Relaxed structures from a DFT study of Sn on Si's site next to Te on Si's site in Si (Fd-3m)

They can include metastable forms, forms that only their symmetry keeps from distorting, and reference structures, such as a clean host or a free molecule. Many lattices were held, and may come from another functional. Learned potentials proposed many of the starting structures, and made any amorphous part.

A supercell with the defect (214 Si, 1 Sn and 1 Te atoms), relaxed in r2SCAN:
216
Lattice="16.3327 0 0 0 0 16.3327 0 -16.3327 0" pbc="T T T"
Si 0.681 -15.65 0.682
Si 11.566 -15.652 0.679
Si 6.133 -15.649 0.689
Si 3.406 -12.926 0.685
Si 8.847 -12.929 0.68
Si 14.289 -12.928 0.678
Si 0.683 -10.203 0.687
Si 6.125 -10.207 0.682
Si 11.566 -10.209 0.68
Si 3.405 -7.486 0.684
Si 8.845 -7.487 0.682
Si 14.286 -7.494 0.687
Si 0.68 -4.767 0.684
Si 6.125 -4.765 0.682
Si 11.563 -4.768 0.683
Si 3.406 -2.043 0.683
Si 8.84 -2.044 0.687
Si 14.287 -2.044 0.683
Si 4.767 -14.288 2.042
Si 10.207 -14.289 2.038
Si 15.65 -14.287 2.035
Si 2.046 -11.562 2.04
Si 7.485 -11.569 2.042
Si 12.927 -11.568 2.038
Si 15.652 -8.851 2.034
Si 4.765 -8.846 2.043
Si 10.207 -8.846 2.041
Si 2.043 -6.127 2.04
Si 7.485 -6.125 2.042
Si 12.927 -6.125 2.04
Si 4.765 -3.405 2.039
Si 10.197 -3.405 2.032
Si 15.648 -3.406 2.038
Si 2.044 -0.679 2.037
Si 7.488 -0.679 2.039
Si 12.923 -0.681 2.035
Si 3.404 -15.653 3.399
Si 8.839 -15.649 3.394
Si 14.283 -15.648 3.39
Si 0.674 -12.92 3.392
Si 6.121 -12.929 3.406
Si 11.563 -12.928 3.399
Si 3.403 -10.205 3.406
Si 8.845 -10.207 3.402
Si 14.287 -10.2 3.392
Si 0.681 -7.504 3.388
Si 6.122 -7.486 3.405
Si 11.565 -7.485 3.403
Si 3.404 -4.766 3.4
Si 8.845 -4.765 3.402
Si 14.288 -4.766 3.401
Si 0.677 -2.043 3.393
Si 6.136 -2.049 3.392
Si 11.546 -2.043 3.384
Si 2.048 -14.277 4.746
Si 15.652 -11.548 4.745
Si 15.643 -6.153 4.736
Si 12.904 -3.406 4.738
Si 4.787 -0.673 4.74
Si 10.186 -0.681 4.743
Si 15.645 -0.675 4.739
Si 7.485 -14.288 4.76
Si 12.927 -14.289 4.756
Si 4.763 -11.566 4.764
Si 10.205 -11.568 4.76
Si 2.044 -8.847 4.763
Si 7.484 -8.846 4.762
Si 12.927 -8.848 4.76
Si 4.761 -6.122 4.766
Si 10.203 -6.124 4.762
Si 2.042 -3.403 4.751
Si 7.488 -3.405 4.762
Si 6.128 -15.653 6.123
Si 0.651 -15.62 6.084
Si 11.531 -15.645 6.092
Si 3.402 -12.929 6.126
Si 8.842 -12.926 6.121
Si 14.284 -12.898 6.093
Si 0.68 -10.205 6.122
Si 6.121 -10.205 6.124
Si 11.563 -10.206 6.121
Si 3.405 -7.489 6.122
Si 8.843 -7.486 6.123
Si 14.29 -7.493 6.122
Si 0.693 -4.816 6.067
Si 6.127 -4.766 6.123
Si 11.562 -4.763 6.122
Si 3.449 -2.064 6.078
Si 8.844 -2.043 6.121
Si 14.24 -2.015 6.067
Si 15.447 -3.597 7.254
Si 2.215 -0.514 7.312
Si 15.652 -14.237 7.442
Si 12.877 -0.677 7.439
Si 4.781 -14.277 7.479
Si 10.197 -14.286 7.48
Si 2.045 -11.562 7.483
Si 7.487 -11.562 7.482
Si 12.925 -11.56 7.481
Si 10.198 -8.851 7.479
Si 4.765 -8.847 7.483
Si 15.651 -8.849 7.482
Si 2.045 -6.127 7.482
Si 7.487 -6.127 7.485
Si 12.912 -6.144 7.475
Si 4.776 -3.403 7.485
Si 10.2 -3.405 7.48
Si 7.49 -0.679 7.484
Si 14.155 -15.516 8.695
Si 8.845 -15.65 8.846
Si 0.678 -12.916 8.849
Si 11.534 -12.899 8.842
Si 3.405 -10.205 8.847
Si 8.84 -10.203 8.844
Si 14.288 -10.206 8.845
Si 0.683 -7.491 8.844
Si 6.14 -7.504 8.847
Si 11.554 -7.499 8.846
Si 3.461 -4.816 8.835
Si 8.843 -4.767 8.847
Te 0.765 -2.152 8.763
Si 11.555 -2.04 8.845
Si 3.443 -15.62 8.876
Si 6.135 -12.92 8.853
Si 14.253 -4.806 8.86
Si 6.135 -2.043 8.85
Si 7.492 -14.287 10.21
Si 2.085 -14.237 10.208
Si 12.887 -14.25 10.201
Si 15.65 -11.56 10.209
Si 4.782 -11.548 10.207
Si 10.191 -11.55 10.208
Si 7.493 -8.851 10.208
Si 2.046 -8.849 10.209
Si 12.928 -8.848 10.206
Si 4.792 -6.153 10.217
Si 10.189 -6.142 10.206
Si 15.653 -6.133 10.207
Si 7.49 -3.406 10.212
Si 12.884 -3.442 10.203
Si 4.788 -0.675 10.215
Si 10.198 -0.679 10.208
Si 2.273 -3.597 10.412
Sn 15.469 -0.479 10.391
Si 11.566 -15.659 11.563
Si 6.137 -15.648 11.577
Si 3.434 -12.898 11.576
Si 8.849 -12.928 11.571
Si 14.296 -12.932 11.564
Si 0.682 -10.206 11.572
Si 6.135 -10.201 11.573
Si 11.568 -10.208 11.57
Si 3.406 -7.493 11.571
Si 8.84 -7.494 11.574
Si 14.288 -7.49 11.572
Si 0.668 -4.806 11.607
Si 6.127 -4.766 11.572
Si 11.539 -4.792 11.574
Si 3.461 -2.015 11.62
Si 8.844 -2.044 11.572
Si 0.832 -15.516 11.704
Si 14.161 -2.189 11.699
Si 4.771 -14.289 12.933
Si 10.21 -14.293 12.928
Si 2.046 -11.56 12.935
Si 7.489 -11.568 12.933
Si 12.932 -11.57 12.927
Si 4.768 -8.848 12.933
Si 10.208 -8.849 12.931
Si 15.654 -8.848 12.932
Si 2.053 -6.144 12.948
Si 7.488 -6.126 12.933
Si 12.929 -6.129 12.931
Si 10.2 -3.405 12.934
Si 7.492 -0.681 12.937
Si 15.659 -14.25 12.973
Si 4.79 -3.406 12.956
Si 15.657 -3.442 12.976
Si 2.088 -0.677 12.983
Si 12.89 -0.685 12.97
Si 8.848 -15.652 14.294
Si 14.297 -15.659 14.294
Si 3.435 -15.645 14.328
Si 0.685 -12.899 14.326
Si 6.128 -12.928 14.297
Si 11.57 -12.933 14.289
Si 3.407 -10.206 14.297
Si 8.848 -10.209 14.294
Si 14.29 -10.208 14.292
Si 0.681 -7.499 14.306
Si 6.124 -7.485 14.295
Si 11.566 -7.49 14.294
Si 3.405 -4.763 14.298
Si 8.845 -4.768 14.297
Si 14.286 -4.792 14.321
Si 0.682 -2.04 14.305
Si 6.143 -2.043 14.314
Si 11.537 -2.047 14.323
Si 12.932 -14.293 15.65
Si 2.047 -14.286 15.663
Si 7.489 -14.289 15.653
Si 4.767 -11.568 15.655
Si 10.209 -11.57 15.651
Si 15.652 -11.55 15.668
Si 2.049 -8.851 15.661
Si 7.487 -8.847 15.653
Si 12.928 -8.849 15.652
Si 4.765 -6.124 15.657
Si 10.207 -6.127 15.653
Si 15.654 -6.141 15.671
Si 2.047 -3.405 15.66
Si 7.495 -3.405 15.663
Si 12.926 -3.405 15.66
Si 4.784 -0.681 15.674
Si 10.19 -0.677 15.67
Si 15.652 -0.68 15.661

A supercell with the defect (510 Si, 1 Sn and 1 Te atoms), relaxed in r2SCAN:
512
Lattice="21.7769 0 0 0 0 21.777 0 -21.777 0" pbc="T T T"
Si 0.68 -21.097 0.68
Si 6.123 -21.098 0.679
Si 11.567 -21.096 0.679
Si 17.012 -21.096 0.679
Si 3.403 -18.375 0.681
Si 8.847 -18.374 0.68
Si 14.29 -18.373 0.679
Si 19.735 -18.374 0.68
Si 0.68 -15.652 0.681
Si 6.124 -15.652 0.681
Si 11.568 -15.652 0.68
Si 17.013 -15.65 0.678
Si 3.402 -12.93 0.681
Si 8.847 -12.93 0.681
Si 14.292 -12.928 0.679
Si 19.735 -12.93 0.681
Si 0.68 -10.207 0.681
Si 6.125 -10.208 0.681
Si 11.569 -10.208 0.681
Si 17.013 -10.212 0.677
Si 3.402 -7.486 0.681
Si 8.847 -7.485 0.681
Si 14.291 -7.486 0.68
Si 19.736 -7.487 0.68
Si 0.681 -4.764 0.68
Si 6.125 -4.763 0.68
Si 11.567 -4.764 0.679
Si 17.014 -4.764 0.679
Si 3.405 -2.042 0.678
Si 8.843 -2.042 0.676
Si 14.29 -2.041 0.679
Si 19.736 -2.043 0.679
Si 4.764 -19.735 2.041
Si 10.206 -19.735 2.039
Si 15.652 -19.732 2.035
Si 21.097 -19.734 2.039
Si 2.042 -17.013 2.042
Si 7.486 -17.014 2.042
Si 12.929 -17.012 2.04
Si 18.376 -17.008 2.036
Si 4.764 -14.291 2.042
Si 10.208 -14.291 2.042
Si 15.653 -14.287 2.038
Si 21.097 -14.291 2.041
Si 2.041 -11.569 2.042
Si 7.486 -11.569 2.042
Si 12.93 -11.569 2.041
Si 18.374 -11.568 2.041
Si 15.652 -8.855 2.032
Si 4.763 -8.847 2.042
Si 10.207 -8.847 2.041
Si 21.097 -8.847 2.042
Si 2.041 -6.125 2.042
Si 7.485 -6.125 2.041
Si 12.928 -6.125 2.038
Si 18.374 -6.127 2.037
Si 4.764 -3.402 2.041
Si 10.199 -3.403 2.032
Si 15.649 -3.404 2.036
Si 21.098 -3.403 2.037
Si 2.048 -0.68 2.035
Si 7.482 -0.681 2.037
Si 12.925 -0.682 2.035
Si 18.375 -0.679 2.036
Si 3.403 -21.097 3.403
Si 8.838 -21.095 3.394
Si 14.284 -21.091 3.39
Si 19.735 -21.098 3.398
Si 0.679 -18.374 3.404
Si 6.123 -18.374 3.403
Si 11.565 -18.372 3.399
Si 17.009 -18.364 3.391
Si 3.402 -15.652 3.403
Si 8.846 -15.652 3.402
Si 19.735 -15.651 3.403
Si 14.289 -15.644 3.394
Si 0.68 -12.931 3.403
Si 6.124 -12.93 3.403
Si 11.568 -12.929 3.402
Si 17.013 -12.93 3.402
Si 3.402 -10.207 3.403
Si 8.847 -10.208 3.403
Si 14.292 -10.209 3.402
Si 19.736 -10.208 3.403
Si 0.68 -7.487 3.403
Si 6.125 -7.486 3.403
Si 11.568 -7.485 3.403
Si 17.016 -7.503 3.386
Si 3.403 -4.764 3.402
Si 8.845 -4.763 3.401
Si 14.29 -4.765 3.398
Si 19.738 -4.767 3.398
Si 0.693 -2.046 3.39
Si 6.124 -2.042 3.402
Si 11.55 -2.04 3.385
Si 17.012 -2.042 3.392
Si 18.379 -19.722 4.747
Si 15.653 -16.995 4.747
Si 15.644 -6.152 4.736
Si 12.907 -3.408 4.739
Si 10.189 -0.682 4.746
Si 15.647 -0.675 4.741
Si 21.119 -0.674 4.741
Si 2.044 -19.734 4.763
Si 7.484 -19.735 4.762
Si 12.928 -19.734 4.757
Si 4.764 -17.013 4.763
Si 10.207 -17.013 4.762
Si 21.096 -17.012 4.764
Si 2.042 -14.291 4.763
Si 7.486 -14.291 4.764
Si 12.929 -14.29 4.762
Si 18.375 -14.29 4.763
Si 4.763 -11.569 4.764
Si 10.207 -11.569 4.763
Si 15.652 -11.568 4.763
Si 21.097 -11.568 4.763
Si 18.375 -8.85 4.762
Si 2.041 -8.847 4.763
Si 7.485 -8.847 4.763
Si 12.929 -8.85 4.762
Si 4.763 -6.125 4.763
Si 10.204 -6.124 4.763
Si 21.095 -6.123 4.765
Si 2.046 -3.403 4.762
Si 7.485 -3.403 4.763
Si 18.376 -3.403 4.751
Si 4.763 -0.68 4.763
Si 0.685 -21.098 6.125
Si 6.123 -21.096 6.124
Si 11.536 -21.09 6.095
Si 16.988 -21.065 6.085
Si 3.404 -18.374 6.125
Si 8.843 -18.372 6.123
Si 19.734 -18.374 6.126
Si 14.285 -18.345 6.096
Si 0.68 -15.651 6.125
Si 6.123 -15.652 6.125
Si 11.566 -15.649 6.122
Si 17.012 -15.649 6.123
Si 3.402 -12.93 6.125
Si 8.846 -12.929 6.125
Si 14.291 -12.93 6.124
Si 19.736 -12.929 6.124
Si 0.681 -10.208 6.124
Si 6.125 -10.208 6.125
Si 11.568 -10.209 6.125
Si 17.014 -10.209 6.125
Si 3.403 -7.487 6.124
Si 8.845 -7.486 6.125
Si 14.291 -7.492 6.123
Si 19.738 -7.49 6.122
Si 0.686 -4.767 6.122
Si 6.124 -4.764 6.124
Si 11.565 -4.763 6.124
Si 17.027 -4.815 6.069
Si 19.781 -2.061 6.079
Si 3.404 -2.043 6.124
Si 8.843 -2.041 6.123
Si 14.244 -2.015 6.07
Si 15.448 -3.599 7.263
Si 18.553 -0.508 7.307
Si 15.654 -19.685 7.445
Si 12.878 -0.68 7.443
Si 4.763 -19.735 7.485
Si 10.198 -19.731 7.482
Si 21.113 -19.722 7.481
Si 2.047 -17.008 7.484
Si 7.484 -17.012 7.485
Si 12.926 -17.005 7.483
Si 18.377 -17.006 7.483
Si 4.764 -14.29 7.486
Si 10.206 -14.29 7.485
Si 15.652 -14.29 7.485
Si 21.097 -14.29 7.485
Si 2.042 -11.568 7.486
Si 7.484 -11.57 7.486
Si 12.93 -11.569 7.485
Si 18.375 -11.568 7.485
Si 10.201 -8.853 7.483
Si 15.652 -8.851 7.484
Si 21.098 -8.85 7.485
Si 4.763 -8.847 7.486
Si 2.046 -6.127 7.486
Si 7.485 -6.125 7.485
Si 12.913 -6.144 7.477
Si 18.377 -6.13 7.483
Si 4.763 -3.403 7.485
Si 10.2 -3.405 7.482
Si 21.109 -3.403 7.484
Si 2.047 -0.679 7.485
Si 7.485 -0.68 7.485
Si 14.156 -20.962 8.696
Si 3.404 -21.096 8.848
Si 8.843 -21.095 8.845
Si 6.124 -18.374 8.847
Si 17.012 -18.36 8.848
Si 11.537 -18.344 8.841
Si 3.405 -15.65 8.847
Si 8.838 -15.644 8.846
Si 14.289 -15.649 8.845
Si 19.737 -15.649 8.848
Si 0.681 -12.93 8.847
Si 6.123 -12.929 8.848
Si 11.568 -12.93 8.847
Si 17.013 -12.93 8.847
Si 3.406 -10.212 8.847
Si 8.844 -10.211 8.847
Si 14.291 -10.209 8.847
Si 19.736 -10.209 8.846
Si 0.697 -7.503 8.844
Si 6.124 -7.486 8.847
Si 11.556 -7.498 8.848
Si 17.015 -7.492 8.845
Si 3.404 -4.764 8.846
Si 8.843 -4.766 8.848
Si 19.791 -4.815 8.833
Te 17.099 -2.151 8.761
Si 0.691 -2.042 8.849
Si 6.124 -2.042 8.847
Si 11.555 -2.04 8.846
Si 19.774 -21.065 8.871
Si 0.692 -18.364 8.851
Si 14.253 -4.806 8.861
Si 2.048 -19.732 10.208
Si 7.485 -19.735 10.208
Si 12.888 -19.695 10.204
Si 18.415 -19.685 10.206
Si 4.764 -17.013 10.207
Si 10.191 -16.996 10.209
Si 15.651 -17.004 10.209
Si 21.113 -16.996 10.207
Si 2.046 -14.287 10.207
Si 7.482 -14.287 10.207
Si 12.929 -14.29 10.208
Si 18.375 -14.29 10.208
Si 4.765 -11.57 10.207
Si 10.208 -11.569 10.207
Si 15.652 -11.569 10.208
Si 21.097 -11.568 10.208
Si 2.051 -8.855 10.208
Si 7.482 -8.85 10.207
Si 18.376 -8.851 10.208
Si 12.929 -8.85 10.207
Si 21.124 -6.152 10.217
Si 4.763 -6.125 10.208
Si 10.191 -6.14 10.206
Si 15.652 -6.134 10.208
Si 2.048 -3.404 10.211
Si 7.485 -3.403 10.208
Si 12.886 -3.44 10.203
Si 4.764 -0.68 10.208
Si 10.198 -0.68 10.208
Si 21.118 -0.675 10.213
Si 18.597 -3.599 10.412
Sn 15.467 -0.483 10.392
Si 0.693 -21.091 11.576
Si 6.125 -21.097 11.569
Si 11.566 -21.102 11.564
Si 3.405 -18.373 11.57
Si 8.846 -18.374 11.569
Si 14.296 -18.373 11.564
Si 19.763 -18.345 11.575
Si 6.125 -15.652 11.569
Si 11.569 -15.651 11.569
Si 0.689 -15.644 11.571
Si 17.015 -15.649 11.571
Si 3.404 -12.928 11.568
Si 8.847 -12.93 11.569
Si 14.291 -12.93 11.569
Si 19.736 -12.93 11.569
Si 0.682 -10.209 11.568
Si 6.123 -10.21 11.568
Si 11.569 -10.209 11.569
Si 17.013 -10.209 11.569
Si 3.403 -7.486 11.569
Si 8.839 -7.493 11.571
Si 14.289 -7.49 11.571
Si 19.737 -7.492 11.569
Si 0.686 -4.765 11.57
Si 6.124 -4.764 11.569
Si 11.543 -4.789 11.573
Si 16.999 -4.806 11.607
Si 3.404 -2.041 11.57
Si 8.843 -2.044 11.571
Si 19.789 -2.015 11.616
Si 17.164 -20.962 11.703
Si 14.162 -2.186 11.698
Si 4.764 -19.735 12.931
Si 10.208 -19.736 12.929
Si 21.103 -19.734 12.932
Si 2.043 -17.012 12.931
Si 7.486 -17.013 12.931
Si 12.931 -17.014 12.929
Si 18.377 -17.005 12.934
Si 4.764 -14.291 12.93
Si 10.208 -14.291 12.93
Si 15.652 -14.29 12.931
Si 21.098 -14.29 12.931
Si 2.042 -11.569 12.93
Si 7.486 -11.569 12.929
Si 12.93 -11.569 12.93
Si 18.375 -11.569 12.93
Si 4.764 -8.847 12.93
Si 10.207 -8.849 12.93
Si 15.653 -8.85 12.931
Si 21.098 -8.85 12.931
Si 2.045 -6.125 12.932
Si 7.484 -6.126 12.931
Si 12.929 -6.129 12.931
Si 18.383 -6.144 12.948
Si 4.763 -3.402 12.93
Si 10.201 -3.405 12.932
Si 2.048 -0.682 12.935
Si 7.485 -0.68 12.931
Si 15.656 -19.695 12.972
Si 15.657 -3.44 12.974
Si 21.121 -3.408 12.953
Si 12.891 -0.683 12.969
Si 18.416 -0.68 12.982
Si 3.404 -21.096 14.293
Si 8.845 -21.097 14.291
Si 14.296 -21.102 14.294
Si 19.765 -21.09 14.324
Si 0.685 -18.372 14.295
Si 6.125 -18.374 14.292
Si 11.571 -18.376 14.289
Si 17.019 -18.344 14.323
Si 3.403 -15.652 14.292
Si 8.847 -15.653 14.291
Si 14.291 -15.651 14.291
Si 19.738 -15.649 14.294
Si 0.681 -12.929 14.292
Si 6.125 -12.93 14.291
Si 11.569 -12.93 14.292
Si 17.013 -12.93 14.292
Si 3.402 -10.208 14.291
Si 8.846 -10.209 14.292
Si 14.291 -10.209 14.291
Si 19.735 -10.209 14.292
Si 0.68 -7.485 14.292
Si 6.124 -7.486 14.292
Si 11.567 -7.489 14.293
Si 17.012 -7.498 14.304
Si 3.404 -4.764 14.293
Si 8.843 -4.766 14.293
Si 14.287 -4.789 14.317
Si 19.736 -4.763 14.295
Si 0.698 -2.04 14.31
Si 6.124 -2.042 14.292
Si 11.54 -2.046 14.32
Si 17.014 -2.04 14.305
Si 2.044 -19.735 15.654
Si 7.485 -19.735 15.652
Si 12.931 -19.736 15.652
Si 18.377 -19.731 15.662
Si 4.764 -17.013 15.652
Si 10.209 -17.014 15.651
Si 15.651 -16.996 15.669
Si 21.098 -17.013 15.653
Si 2.042 -14.291 15.652
Si 7.486 -14.291 15.652
Si 12.93 -14.291 15.652
Si 18.375 -14.29 15.654
Si 4.764 -11.569 15.652
Si 10.208 -11.569 15.652
Si 15.653 -11.569 15.652
Si 21.097 -11.569 15.653
Si 18.377 -8.853 15.659
Si 2.042 -8.847 15.653
Si 7.486 -8.847 15.652
Si 12.93 -8.849 15.653
Si 4.764 -6.125 15.653
Si 10.207 -6.126 15.653
Si 15.654 -6.14 15.669
Si 21.097 -6.124 15.656
Si 2.051 -3.403 15.662
Si 7.484 -3.402 15.653
Si 12.928 -3.405 15.659
Si 18.378 -3.405 15.66
Si 4.764 -0.68 15.653
Si 10.192 -0.678 15.669
Si 15.652 -0.68 15.662
Si 21.114 -0.682 15.671
Si 0.689 -21.095 17.022
Si 6.125 -21.098 17.014
Si 11.569 -21.097 17.015
Si 17.015 -21.095 17.017
Si 3.403 -18.374 17.014
Si 8.847 -18.375 17.013
Si 14.291 -18.374 17.014
Si 19.737 -18.372 17.017
Si 0.681 -15.652 17.014
Si 6.125 -15.652 17.013
Si 11.569 -15.653 17.013
Si 17.014 -15.644 17.022
Si 3.402 -12.93 17.013
Si 8.847 -12.93 17.013
Si 14.292 -12.93 17.013
Si 19.735 -12.929 17.014
Si 0.68 -10.208 17.013
Si 6.124 -10.208 17.013
Si 11.568 -10.209 17.014
Si 17.014 -10.211 17.016
Si 3.402 -7.485 17.013
Si 8.846 -7.486 17.014
Si 14.289 -7.493 17.021
Si 19.735 -7.486 17.015
Si 0.682 -4.763 17.015
Si 6.124 -4.764 17.014
Si 11.567 -4.766 17.017
Si 17.012 -4.766 17.017
Si 3.407 -2.042 17.017
Si 8.838 -2.043 17.022
Si 14.289 -2.044 17.017
Si 19.737 -2.041 17.017
Si 4.764 -19.736 18.374
Si 10.208 -19.735 18.375
Si 15.652 -19.734 18.375
Si 21.098 -19.735 18.376
Si 2.042 -17.014 18.375
Si 7.486 -17.013 18.374
Si 12.93 -17.013 18.375
Si 18.375 -17.012 18.376
Si 4.764 -14.291 18.374
Si 10.208 -14.291 18.374
Si 15.653 -14.287 18.378
Si 21.096 -14.291 18.375
Si 2.041 -11.569 18.374
Si 7.486 -11.569 18.374
Si 12.931 -11.569 18.374
Si 18.374 -11.57 18.376
Si 15.653 -8.85 18.378
Si 4.764 -8.846 18.374
Si 10.208 -8.847 18.374
Si 21.097 -8.847 18.375
Si 2.042 -6.125 18.375
Si 7.486 -6.124 18.375
Si 12.929 -6.126 18.376
Si 18.375 -6.125 18.376
Si 4.766 -3.401 18.376
Si 10.207 -3.402 18.376
Si 15.652 -3.403 18.376
Si 21.097 -3.403 18.375
Si 2.046 -0.681 18.378
Si 7.481 -0.68 18.379
Si 12.929 -0.68 18.375
Si 18.375 -0.68 18.375
Si 3.404 -21.098 19.737
Si 8.847 -21.098 19.735
Si 14.291 -21.097 19.735
Si 19.736 -21.096 19.737
Si 0.68 -18.374 19.737
Si 6.125 -18.375 19.736
Si 11.568 -18.374 19.735
Si 17.013 -18.374 19.736
Si 3.402 -15.652 19.736
Si 8.847 -15.652 19.735
Si 14.292 -15.652 19.735
Si 19.735 -15.652 19.737
Si 0.68 -12.93 19.736
Si 6.125 -12.93 19.736
Si 11.569 -12.93 19.735
Si 17.012 -12.929 19.737
Si 3.402 -10.208 19.736
Si 8.847 -10.208 19.736
Si 14.292 -10.21 19.737
Si 19.735 -10.208 19.736
Si 0.681 -7.486 19.736
Si 6.124 -7.486 19.736
Si 11.568 -7.486 19.736
Si 17.013 -7.486 19.736
Si 3.403 -4.763 19.735
Si 8.846 -4.764 19.736
Si 14.291 -4.764 19.736
Si 19.736 -4.764 19.736
Si 0.681 -2.042 19.736
Si 6.123 -2.043 19.737
Si 11.568 -2.042 19.736
Si 17.013 -2.042 19.736
Si 2.042 -19.735 21.096
Si 7.486 -19.736 21.096
Si 12.93 -19.735 21.096
Si 18.375 -19.735 21.097
Si 4.764 -17.013 21.096
Si 10.208 -17.013 21.096
Si 15.653 -17.013 21.096
Si 21.097 -17.013 21.096
Si 2.041 -14.291 21.096
Si 7.486 -14.291 21.096
Si 12.931 -14.291 21.096
Si 18.374 -14.29 21.096
Si 4.764 -11.569 21.096
Si 10.208 -11.569 21.096
Si 15.653 -11.57 21.095
Si 21.096 -11.569 21.097
Si 2.041 -8.847 21.097
Si 7.486 -8.847 21.096
Si 12.93 -8.847 21.096
Si 18.374 -8.847 21.097
Si 4.763 -6.124 21.097
Si 10.207 -6.125 21.096
Si 15.652 -6.125 21.097
Si 21.097 -6.125 21.097
Si 2.042 -3.402 21.096
Si 7.484 -3.401 21.095
Si 12.93 -3.402 21.097
Si 18.375 -3.403 21.097
Si 4.764 -0.681 21.096
Si 10.207 -0.68 21.096
Si 15.652 -0.68 21.096
Si 21.097 -0.68 21.097
